Computed values

- Tl2SeCl4Br2 [I4/mmm]: DFT-PBEsol formation energy -0.68 eV/atom
- GaCo2Sc [Cmcm]: DFT-r2SCAN (remark: doubtful: it includes the strain energy of another functional's geometry) formation energy -0.21 eV/atom
- Ca4AgO5 [I4/m]: PBEsol+D3 (remark: doubtful: it includes the strain energy of another functional's geometry) formation energy -2.52 eV/atom
- IrTi3 [Immm]: DFT (LDA) (remark: doubtful: it includes the strain energy of another functional's geometry) formation energy -0.56 eV/atom